{"formula": "monoclinic HfO2", "sg": "P21/c", "case": "Co on Hf's site, net spin 3 μB at charge +2 and 2 μB at charge +1, in a metastable form at charge +1", "xc": "hybrid DFT (HSE06)", "remark": "the same atoms are lower as another defect; the spin is unsure; from an extrapolated curve; such values missed their lab check", "E_rel (q = +2, from the q = +1 geometry) [eV]": 0.93, "Huang–Rhys factor on the q = +2 potential energy surface, starting from the q = +1 structure": 31}
{"formula": "4H-SiC", "sg": "P6₃mc, hexagonal", "case": "interstitial B atom (Bᵢ), spin magnetic moments of 1 and 0 μB in charge states 0 and -1, respectively", "xc": "DD-r2SCAN", "remark": "one charge is never the lowest (negative U); such values missed their lab check", "E_rel (q = 0, from the q = -1 geometry) [eV]": 0.75, "Huang–Rhys factor on the q = 0 potential energy surface, starting from the q = -1 structure": 20, "effective phonon energy at charge 0, 0/-1 configuration coordinate [meV]": 35, "E_rel (q = -1, from the q = 0 geometry) [eV]": 1.00, "Huang–Rhys factor on the q = -1 potential energy surface, starting from the q = 0 structure": 14, "effective phonon energy at charge -1, 0/-1 configuration coordinate [meV]": 66}
{"formula": "alpha-Al₂O₃", "case": "P-on-O substitution (P(O)), N↑ − N↓ equivalent to 0 μB at q = +3 and 1 μB at q = +2, higher-lying local minimum at q = +3", "xc": "DD-r2SCAN", "remark": "it has rearranged away from the named sites; one charge is never the lowest (negative U); such values missed their lab check", "E_rel (q = +3, from the q = +2 geometry) [eV]": 2.72, "Huang–Rhys factor on the q = +3 potential energy surface, starting from the q = +2 structure": 41, "effective phonon energy at charge +3, +3/+2 configuration coordinate [meV]": 62, "E_rel (q = +2, from the q = +3 geometry) [eV]": 2.76, "Huang–Rhys factor on the q = +2 potential energy surface, starting from the q = +3 structure": 62, "effective phonon energy at charge +2, +3/+2 configuration coordinate [meV]": 40}
{"formula": "InGaZnO₄", "sg": "P2/m, monoclinic", "case": "O self-interstitial (Oᵢ), ordered cations, spin moment of 1 μB in the +1 charge state and 0 μB in the 0 charge state", "xc": "HISS", "remark": "such values missed their lab check", "E_rel (q = +1, from the q = 0 geometry) [eV]": 1.43, "Huang–Rhys factor on the q = +1 potential energy surface, starting from the q = 0 structure": 41, "effective phonon energy at charge +1, +1/0 configuration coordinate [meV]": 31, "E_rel (q = 0, from the q = +1 geometry) [eV]": 1.66, "Huang–Rhys factor on the q = 0 potential energy surface, starting from the q = +1 structure": 45, "effective phonon energy at charge 0, +1/0 configuration coordinate [meV]": 34}
{"formula": "β-Si₃N₄", "sg": "P6₃/m, hexagonal", "case": "H-C pair (Hᵢ–C(Si)), N↑ − N↓ equivalent to 1 μB at q = 0 and 0 μB at q = -1, higher-lying local minimum at q = 0", "xc": "DFT (r2SCAN)", "remark": "it has rearranged away from the named sites; one charge is never the lowest (negative U); such values missed their lab check", "E_rel (q = 0, from the q = -1 geometry) [eV]": 0.76, "Huang–Rhys factor on the q = 0 potential energy surface, starting from the q = -1 structure": 9.6, "effective phonon energy at charge 0, 0/-1 configuration coordinate [meV]": 69, "E_rel (q = -1, from the q = 0 geometry) [eV]": 0.89, "Huang–Rhys factor on the q = -1 potential energy surface, starting from the q = 0 structure": 10, "effective phonon energy at charge -1, 0/-1 configuration coordinate [meV]": 78}
{"formula": "wurtzite ZnO", "case": "interstitial N atom (Nᵢ), N↑ − N↓ equivalent to 1 μB at q = +2 and 2 μB at q = +1, higher-lying local minimum at q = +2", "xc": "hybrid DFT (HSE06)", "remark": "one charge is never the lowest (negative U); from an extrapolated curve; such values missed their lab check", "E_rel (q = +2, from the q = +1 geometry) [eV]": 1.08, "Huang–Rhys factor on the q = +2 potential energy surface, starting from the q = +1 structure": 40}
{"formula": "α-GeSe", "sg": "Pnma, orthorhombic", "case": "Ti-on-Ge substitution (Ti(Ge))", "xc": "DD-RSH-CAM", "remark": "unreliable, as a larger cell changes the relaxation energy greatly; this method missed its lab check on levels", "relaxation energy for electron capture in charge state +1 [eV]": 0.18, "mean phonon energy Eph for capture of an electron by the +1 charge state [meV]": 22}
{"formula": "diamond cubic Si", "case": "S-vacancy complex (Va(Si)–S(Si)), spin magnetic moments of 1 and 0 μB in charge states +1 and 0, respectively", "xc": "hybrid DFT (HSE06)", "remark": "the spin is unsure; such values missed their lab check", "E_rel (q = +1, from the q = 0 geometry) [eV]": 0.29, "Huang–Rhys factor on the q = +1 potential energy surface, starting from the q = 0 structure": 18, "effective phonon energy at charge +1, +1/0 configuration coordinate [meV]": 16, "E_rel (q = 0, from the q = +1 geometry) [eV]": 0.27, "Huang–Rhys factor on the q = 0 potential energy surface, starting from the q = +1 structure": 17, "effective phonon energy at charge 0, +1/0 configuration coordinate [meV]": 16}
{"formula": "ordered Hf₀.₅Zr₀.₅O₂", "sg": "Pc, monoclinic", "case": "vacant Zr site (Va(Zr)), N↑ − N↓ equivalent to 0 μB at q = -2 and 1 μB at q = -3, higher-lying local minimum at q = -2", "xc": "DFT (r2SCAN)", "remark": "a lower electronic state was found; one charge is never the lowest (negative U); from an extrapolated curve; such values missed their lab check", "E_rel (q = -3, from the q = -2 geometry) [eV]": 3.83, "Huang–Rhys factor on the q = -3 potential energy surface, starting from the q = -2 structure": 120}
{"formula": "hexagonal GaN", "case": "Pt-on-Ga substitution (Pt(Ga)), spin magnetic moments of 2 and 1 μB in charge states -1 and -2, respectively", "xc": "DD-r2SCAN", "remark": "such values missed their lab check", "E_rel (q = -1, from the q = -2 geometry) [eV]": 0.87, "Huang–Rhys factor on the q = -1 potential energy surface, starting from the q = -2 structure": 42, "effective phonon energy at charge -1, -1/-2 configuration coordinate [meV]": 18, "E_rel (q = -2, from the q = -1 geometry) [eV]": 0.74, "Huang–Rhys factor on the q = -2 potential energy surface, starting from the q = -1 structure": 40, "effective phonon energy at charge -2, -1/-2 configuration coordinate [meV]": 15}
{"formula": "α-quartz SiO₂", "case": "P-on-Si substitution (P(Si)), N↑ − N↓ equivalent to 1 μB at q = 0 and 0 μB at q = -1, higher-lying local minimum at q = 0", "xc": "DD-r2SCAN", "remark": "one charge is never the lowest (negative U); such values missed their lab check", "E_rel (q = 0, from the q = -1 geometry) [eV]": 3.93, "E_rel (q = -1, from the q = 0 geometry) [eV]": 2.59}
{"formula": "hexagonal La₂O₃", "case": "Zn-on-La substitution (Zn(La)), spin magnetic moments of 1 and 0 μB in charge states 0 and -1, respectively", "xc": "DFT (r2SCAN)", "remark": "the same atoms are lower as another defect; from an extrapolated curve; such values missed their lab check", "E_rel (q = 0, from the q = -1 geometry) [eV]": 0.63, "Huang–Rhys factor on the q = 0 potential energy surface, starting from the q = -1 structure": 26}